First-principles data

## gaseous SiF, name: fluorosilylidyne radical
ωB97X-D3(BJ) results
distance between the silicon and fluorine atoms: 1.616 Å